DFT results

According to r²SCAN ΔSCF on r²SCAN+rVV10 geometries, an N atom (in C6H18HfN3; bonded to 2 C and Hf, and to Ga of the surface; one of 2 alike) of the adsorbed product of the step Hf(NMe2)4 → Hf(NMe2)3* + NMe2* on clean β-Ga$_2$O$_3$(010) surface (surface coverage 0.73 nm⁻²) (remark: its lab check passed, but had no case like this; the surface is metastable, as it has a lower form; the product may have lower forms) has a N 1s binding energy (referenced to the vacuum level of the adsorbate-free surface, calibrated to one measured line) of 404.65 eV.
According to LAK ΔSCF on r²SCAN geometries, an N atom (bonded to 4 Ti at 1.98 to 2.09 Å; 2.2 Å from the defect's centre; in the electrode's outer plane) at a Ti vacancy (in the electrode's outer plane) in a stack of amorphous HfO$_2$ layer between (001)-oriented TiN electrodes (remark: atoms' shifts narrowly missed their lab check; one small model of the interface; the stack has a lower, rebuilt form) has a N 1s BE (vs. E$_F$, calibrated to one measured line) of 395.90 eV and a ΔE$_B$(N 1s) relative to the electrode-interior average without the defect of -1.16 eV.
According to PBEsol ΔSCF on HSE06 geometries, an N atom (bonded to 3 Si at 1.73 to 1.75 Å; 4.4 Å from the defect's centre; 1.0 Å into the 4H-SiC from the interface) at interstitial H (charge -1; 2.4 Å into the amorphous SiO2 from the interface) in a stack of nitrided SiO2 on 4H-SiC(11-20) (remark: atoms' shifts narrowly missed their lab check; one small model of the interface) has a N 1s core-electron binding energy (CEBE) from the 4H-SiC VBM, with one-line calibration to experiment of 396.30 eV.
According to HSE06 ΔSCF on r²SCAN+rVV10 geometries, an N atom (in C8H19N2Si; bonded to C and Si, and to Si of the surface; N-C 1.49 Å, N-Si 1.75 Å, N-surface Si 1.71 Å) of reacted SiH2(NHtBu)2 (split into C8H19N2Si (on N and Si), H (on Si) and 2 × H (on N)) on bare β-Si3N4(0001) (coverage 0.67 per nm²) (remark: its lab check passed, but had no case like this; the surface is metastable, as it has a lower form; other products may be lower) has a N 1s binding energy (referenced to the vacuum level of the adsorbate-free surface, calibrated to one measured line) of 403.05 eV and a N 1s CLS relative to the substrate component of 0.39 eV.
At the PBEsol ΔSCF on r²SCAN+rVV10 geometries level, a surface N atom (bonded to 5 Ti, and to Al of the adsorbate; level with the adsorbate-free surface's top heavy atom) beside the adsorbed product of the step AlCl3 → AlCl2* + Cl* on pristine TiN (100) facet (surface coverage 0.86 nm⁻²) (remark: its lab check passed, but had no case like this; the product may have lower forms) shows a N 1s core-level binding energy relative to E$_F$ (calibrated against one experimental peak) of 397.23 eV and a N 1s CLS relative to the substrate component of -0.21 eV.
At the r²SCAN ΔSCF on r²SCAN+rVV10 geometries level, an N atom (in NH2; bonded to 2 H, and to 2 Al of the surface; one of 2 alike) of the adsorbed product of the step N2H4 → NH2* + NH2* (N2H4 dissociates at its N-N bond) on bare Al(111) surface (surface coverage 0.91 nm⁻²) (remark: its lab check passed, but had no case like this; the product may have lower forms) shows a N 1s core-level binding energy relative to E$_F$ (calibrated against one experimental peak) of 398.87 eV.
At the PBEsol ΔSCF on HSE06 geometries level, an added N atom (bonded to 1 Si at 1.70 Å, 2 Zn at 1.95 to 2.18 Å and 1 In at 2.15 Å; 0.2 Å into the amorphous InGaZnO4 from the interface) at an O vacancy with 2 N in place of 2 O beside it (charge +2; 1.1 Å into the amorphous InGaZnO4 from the interface) in a stack of a-SiO$_2$/a-InGaZnO$_4$ stack (remark: atoms' shifts narrowly missed their lab check; one small model of the interface; includes a wider rearrangement of the stack; an unsure alignment) shows a N 1s BE vs. amorphous InGaZnO$_4$ VBM (calibrated to one measured line) of 395.13 eV.
At the HSE06 ΔSCF on r²SCAN+rVV10 geometries level, an N atom (in C2H6N; bonded to 2 C, and to Ge of the surface) of the adsorbed product of the step Sn(NMe2)4 → Sn(NMe2)3* + NMe2* on Ge(100)-p(2×2) (clean, buckled dimers) (surface coverage 0.78 nm⁻²) (remark: its lab check passed, but had no case like this; the product may have lower forms) shows a N 1s binding energy (referenced to the vacuum level of the adsorbate-free surface, calibrated to one measured line) of 402.63 eV.